Simulation summary

Within Boltzmann equation in PET-OMat, on a structure that the potential relaxed and DFT didn't, orthorhombic Ti5Sn (Cmmm) (temperature: 300) is found to have an avg. phonon linewidth/frequency (300 K, BTE, ML potential) of 1.80 %, a ratio of coherences' conductivity κC to total lattice thermal conductivity at 300 K (Boltzmann equation, machine-learned force field) of 5.00 %, a four-phonon scattering fraction for heat-carrying phonons at 300 K (BTE, MLIP) of 5.0 % and a Λ50 at 300 K (phonon BTE, MLIP) of 9.4 nm.